AlCuSi2P4 (I-4, #82) by a search for surface states (r²SCAN+rVV10) (remark: may differ on a face or cut of like energy) → calculated total extent of surface states into the band gap 0.91 eV, calculated extension of filled surface states into the gap from the valence band edge 0.26 eV, calculated band gap narrowing due to unoccupied surface states 0.65 eV
Nb6Ba7O21 (R-3m, #166) by r²SCAN+rVV10 → shear modulus 76 GPa, Young's modulus 193 GPa